DFT results

r²SCAN predicts that amorphous Zr0.39Hf0.31La0.3O1.85 (remark: a learned potential made the glass) has a static dielectric constant ε0 of 26.349.
r²SCAN predicts that amorphous As28Ge35Se37 (remark: a learned potential made the glass) has a static dielectric constant ε0 of 16.218.
r²SCAN gives amorphous In0.79Ga0.21O1.5 (remark: a learned potential made the glass) a static dielectric constant ε0 of 16.217.
r²SCAN predicts that amorphous Zr0.81Al0.19O1.905 (remark: a learned potential made the glass) has a static dielectric constant ε0 of 21.203.
r²SCAN predicts that amorphous Mg0.5Si0.5O1.5 (remark: a learned potential made the glass) has a static dielectric constant ε0 of 6.893.
r²SCAN gives amorphous Si94La6 oxynitride with 83% N (remark: a learned potential made the glass) a static dielectric constant ε0 of 8.958.
r²SCAN gives amorphous Si0.58Al0.42O1.79 (remark: a learned potential made the glass) a static dielectric constant ε0 of 4.767.
r²SCAN gives amorphous Ge15Se67Te18 (remark: a learned potential made the glass) a static dielectric constant ε0 of 11.913.